{"formula": "bare TiN(100) slab", "case": "reaction Ru(cymene)(chd) → Ru(cymene)* + chd* (Ru(cymene)(chd) = (1,3-cyclohexadiene)(p-cymene)ruthenium) at a full inhibitor layer of butanethiol (bound by BuSH → C4H9S* + ½ H2; 5.6 per nm²), 1.78 nm² cell, gas at 10 Pa", "xc": "transition-state theory on r2SCAN+rVV10", "remark": "not checked against measurements; a structure isn't fully relaxed; a surface atom is drawn up, over an unknown barrier; from a constrained structure, not a true saddle; its electronic state is in doubt; the inhibitors move aside, over an unknown barrier; the reference layer relaxed to a lower form; the top may be a constrained point on the way into the layer; with estimated vibrations", "log₁₀ of the Arrhenius prefactor for the surface reaction starting from the adsorbed state, in s⁻¹, at 250 °C": 12.6, "log k (base 10, k in s⁻¹) for the surface reaction from the adsorbed state at 250 °C": -70.4}